GGA-PBEsol gives an individual Mo ad-atom on Mo(110) whose topmost layer has one in four atoms replaced by Zn (remark: the same calculation in r2SCAN+rVV10 missed its lab check on metal adatoms; the added element's arrangement is assumed) a ΔE_ads from the free atom (negative = exothermic) of -5.807 eV.
harmonic transition-state theory on r2SCAN+rVV10//rev-vdW-DF2 predicts that the dissociation of adsorbed PF₃ into adsorbed PF₂ and F on the Al/Ni-terminated NiAl(110) surface (remark: the same calculation in rev-vdW-DF2 missed its lab check on barriers) has a log10 of the forward rate coefficient in s⁻¹ at 200 °C of 4.6, a log10 of the forward rate coefficient in s⁻¹ at 300 °C of 6.2, a log10 of the forward rate coefficient in s⁻¹ at 400 °C of 7.2, a log10 of the site-normalized backward rate constant in s⁻¹ at unit coverages, 300 °C of 4.8 and a log10 of the reactive sticking probability at 300 °C of 0.0.
r²SCAN gives an O atom (bonded to 3 Ga; 1.89 Å from the defect) at an O vacancy (charge 0; the missing O was bonded to 3 Ga; nearest metals Ga at 1.3 Å, Ga at 1.8 Å, Ga at 1.9 Å, Ga at 3.2 Å and Ga at 3.4 Å) in amorphous Ga2O3 (remark: not checked against measurements; a learned potential made the glass; includes a lasting rearrangement of the glass; with the core hole its sign may differ) an O 1s binding energy shift in the initial-state approximation, relative to the O mean in the pristine film of 0.07 eV and an initial-state ΔBE(O 1s) vs. the same atom without the defect of 0.23 eV.
r2SCAN+rVV10 predicts that AlCl₃ on alpha-cristobalite SiO₂(101) bearing 4.9 surface Si-H bonds per nm² (molecular adsorbate, areal density 0.61 nm⁻²) has a surface distortion energy of 0.36 eV, an adsorbate strain energy (distortion/interaction analysis) of 0.41 eV, a ΔE_int of the deformed adsorbate and slab of -1.73 eV, a nonlocal dispersion contribution to the adsorption energy of -0.30 eV, a ΔZPVE upon adsorption of 0.03 eV and a highest harmonic ν̃ of the adsorbate of 566 cm⁻¹.
r2SCAN+rVV10 gives rocksalt-structured AlN with substitutional Y at a cation fraction of 4.17% (cell and ions relaxed to zero stress, single Al₄₆Y₂N₄₈ SQS cell) an effective number of nearest neighbors of Al of 5.9, an average bond length of Al of 2.031 Å, an effective number of nearest neighbors of Y of 6.0, an average bond length of Y of 2.201 Å, an effective number of nearest neighbors of N of 5.9 and an average bond length of N of 2.035 Å.
HSE gives V_O + 2 F near the a-HfO₂/a-InGa₃Zn₂O₈ interface (2.5 Å from interface 1 on the amorphous InGa₃Zn₂O₈ side) (remark: one site in one model; not checked against measurements) a binding energy (positive if bound) relative to 2 separate atoms of interstitial F 5.4 Å into the amorphous InGa₃Zn₂O₈, Fermi level at the CBM of amorphous InGa₃Zn₂O₈ of 1.94 eV.
one-shot HSE06 on r2SCAN+rVV10 orbitals and geometries predicts that a free-standing (001) slab of monoclinic (P21/c) Hf₀.₅Zr₀.₅O₂ with 6 cation layers (layered Hf/Zr ordering, 2 adsorbed NH₃ per face, 27 Å² surface cell) (remark: not checked against measurements) has an E_surf (mean of both faces, relative to the crystal and free NH3 at 0 K) of 0.50 J m-2, an energy measured from the monoclinic (P21/c) bulk and a reservoir of free NH₃ at 0 K of 139.6 meV per cation, a parent bulk phase energy with the monoclinic (P21/c) bulk set to zero of 0.1 meV per cation and a ΔE per adsorbed NH₃ with respect to the clean film (negative when adsorption is favored) of -0.863 eV.
LAK on r2SCAN geometries gives a Zn atom (bonded to 4 O at 1.99 to 2.11 Å) in amorphous InGaZnO4 (cooled at 270 K/ps) (defect-free, quenched sample 8) (remark: such values missed their lab check; a learned potential made the glass) a C_Q (e²qQ/h) of ⁶⁷Zn of 34.2 MHz.
HSE predicts that the Va_O-Va_O complex in hafnon (HfSiO₄) (charge -3, spin 1/2, about C1 symmetry, nucleus: O with 1 Si at 1.63 Å and 2 Hf at 2.11 to 2.19 Å, 2.19 Å from the atom with the most spin) has a ¹⁷O isotropic hyperfine coupling constant of -4.67 MHz, a ¹⁷O dipolar hyperfine coupling T (A∥ = a_iso + 2T) of -1.96 MHz, a ¹⁷O NQCC of -3.81 MHz, an electric field gradient asymmetry parameter of 0.34 and a Voronoi spin population of the atom of 0.050 electrons.
LAK on r2SCAN geometries predicts that an O atom (neighbours Ga at 1.80 Å (which has 4 O), Ga at 1.81 Å (3 O); 3.43 Å from the defect) at an O vacancy holding one H (charge 0; as H on metal; the missing O was bonded to 1 Ga and 3 Zn; nearest metals Zn at 1.7 Å, Zn at 2.0 Å, Ga at 2.2 Å, Zn at 2.7 Å and Ga at 3.3 Å) in gallium zinc oxide (amorphous, 1 Ga per 1 Zn) (remark: a learned potential made the glass; this form is never the stable one in HSE06) has a s contribution to the local spin moment in the PAW sphere of 0.004 electrons and a p-electron spin moment of the atom within its PAW sphere of 0.100 electrons.
transition-state theory on rev-vdW-DF2//r2SCAN+rVV10 predicts that the reaction Ru(EtCp)* + H2 → RuH(EtCp)* + H* (with that H on an atom that held the fragment) on a-Ta₂O₅ (4.7 OH/nm²) after the reaction O-H* + Ru(EtCp)2 → O-Ru(EtCp)* + EtCpH (1.27 nm² periodic slab, gas held at 10 Pa) (remark: not checked against measurements; one patch of a glass that a learned potential made; the adsorbed molecule has a nearly broken bond; the product can fall back, so it assumes a further step that takes 1 s; the slab has a lower form) has a log10 of the site-normalised net rate (s⁻¹) at 150 °C, parallel reactions not considered of -15.5, a log10 of the site-normalised net rate (s⁻¹) at 250 °C, parallel reactions not considered of -14.6, a log10 of the site-normalised net rate (s⁻¹) at 350 °C, parallel reactions not considered of -14.0 and a log10 of the site-normalised net rate (s⁻¹) at 450 °C, parallel reactions not considered of -13.5.
DD-PBE0 on r2SCAN+rVV10 geometries gives the rutile phase of TiO₂ (P42/mnm structure, (110) layer retaining 25% of its full misfit strain on IrO₂) (remark: not checked against measurements; its symmetry isn't settled; one mode may be slightly unstable) a theoretical energy gap of 2.95 eV.